First-principles data

compound & space group & case & functional & total energy minus that of the Amm2 configuration in which 42% of pairs are unlike [meV atom⁻¹] \\
\hline
orthorhombic ordered InP0.375As0.625 & Amm2, #38 & Amm2 order with 54% unlike pairs & r²SCAN & 0.517 \\